| crystal | symmetry | case | theory | energy gap E_g of the r²SCAN calculation used as input to G₀W₀ [eV] |
|---|---|---|---|---|
| K2MnFeF6 | Immm | start: r²SCAN | DFT (r2SCAN) | 1.18 |
| rhombohedral FeF3 | R-3c | start: r²SCAN | DFT (r2SCAN) | 2.97 |